DFT results

compound & space group & case & method & remark & result & experimental value \\
\hline
zinc-blende Si$_{0.5}$Ge$_{0.5}$ & - & S-for-Ge substitution ($\mathrm{S_{Ge}}$), substitution level 1/27 & HSE & - & calculated largest E$_{g}$ near the Fermi energy 0.276 eV & Si0.5Ge0.5 (alloy, amorphous): optical gap = 1.45 eV (film, hydrogenated a-Si,Ge:H, about 50 at.% Ge, glow discharge, Tauc plot) \\
Y3GaSi3 & Imm2 & (010) surface, 10.4 Å film & HSE & doubtful: it includes the strain energy of another functional's geometry & specific surface energy 1.6 J m⁻² & - \\
NaAg2BiBr6 & R3 & Pt substituting for Na, 1 in 4 & r²SCAN & doubtful & lattice constant c 19.76 angstrom; mean dopant–neighbour distance over the 6 closest atoms 2.671 angstrom & - \\
MgZr$_{3}$Co$_{2}$ & #123 & (101)-oriented surface, thickness t = 5.9 Å & r²SCAN & doubtful: it includes the strain energy of another functional's geometry & specific surface energy 2.0 J m⁻² & - \\
LiTcF$_{6}$ & #225 & neutral Tc vacancy defect ($\mathrm{Vac_{Tc}}$), 32-atom host supercell & r²SCAN+rVV10 & - & average DOS within approximately ±0.4 eV of the Fermi level 1.375 states/eV per atom & - \\
SrAg2AlSe4 & I222 & (001) surface, 3.9 Å film & SG4 & - & average DOS within approximately ±0.2 eV of the Fermi level 0.704 states/eV per atom & - \\
HfNb$_{2}$MoO$_{6}$ & #146 & - & PBEsol+DMFT & - & largest lasting magnetic moment of any d shell in the paramagnetic regime 1.321 Bohr magnetons; largest instantaneous d-electron local moment 1.879 Bohr magnetons & - \\
RhPdAgIn & #216 & (110)-oriented surface, thickness t = 9.0 Å & GGA-PBEsol & - & specific surface energy 1.5 J m⁻² & - \\
NaTaN$_{2}$ & #122 & (110)-oriented surface, thickness t = 11.3 Å & GGA-PBEsol & - & ionization potential 3.8 eV & - \\
V$_{2}$Pt$_{3}$ & #139 & - & r²SCAN & - & lattice parameter a 2.711 angstrom; lattice constant c 19.40 angstrom & - \\
CaCoSi & #129 & (100)-oriented surface, thickness t = 17.4 Å & r²SCAN & - & work function 3.4 eV & - \\
Co$_{5}$Pt$_{3}$Ni$_{6}$ & #156 & Cu-for-Ni substitution ($\mathrm{Cu_{Ni}}$) (site 6 of 6), with 16.7% copper & GGA-PBEsol & - & average DOS within approximately ±0.4 eV of the Fermi level 1.116 states/eV per atom; spin polarization near the Fermi level -62.91 %; net magnetic moment of the simulation cell (spin only) 12.35 Bohr magnetons; largest single-site spin moment (m$_{max}$) 1.831 Bohr magnetons & - \\